DFT results

We ran HSE on the Li(i)–B(Si) center in low quartz (silica) and found that its total spin moment for q = +1 is 1 Bohr magnetons and its total spin moment for q = 0 is 0 Bohr magnetons.
When Se(S) in Bi2Se2S (R3m) is calculated with r2SCAN+rVV10 with HSE06 band edges (remark: further charges may be stable; Its formation energy is below zero at every Fermi level, so either the crystal takes up this defect in bulk, or a competing phase that would limit it isn't listed), the (4+/0) defect level above the top of the valence band is 0.03 eV and the (4+/0) defect level below the bottom of the conduction band is 1.08 eV.
We ran r²SCAN on dilute O(N) in epsilon-tetramanganese nitride (remark: with a chemical potential of -1.55 eV for the replaced atom) and found that its enthalpy of dissolution of the solute from its elemental form is -2.43 eV.
When a Li13Sn5(10-11) slab (P-3m1) (top layer Sn, then Li, Li, Li, Li, Sn, Li, Li and Sn) is calculated with r²SCAN, the workfunction is 3.28 eV.
We ran r2SCAN+rVV10 on an Al2TeSe4(101) slab (I4/m) (top layer Se, then Al, Se and Te, from the bulk band edges) and found that its EA is 4.23 eV.
We ran r2SCAN with HSE06 band edges on Sr(i) in Sr3W2O9 (C2/c) (at the chemical potential limit most favorable to the defect) (remark: further charges may be stable) and found that its energy of defect formation with the Fermi level at the gap centre is 4.48 eV.
When Ga7BN8 (Cm) is calculated with r²SCAN, the V/N is 10.6 Å³/atom.
When Ti on Si's site next to interstitial H in 4H-SiC (P63mc) is calculated with r²SCAN, the association energy (Ti(Si)^{0} + H(i)^{+} -> (Ti(Si)–H(i))^{+}, energy released on pairing) is 0.91 eV and the association energy (Ti(Si)^{0} + H(i)^{-} -> (Ti(Si)–H(i))^{-}, energy released on pairing) is 0.74 eV.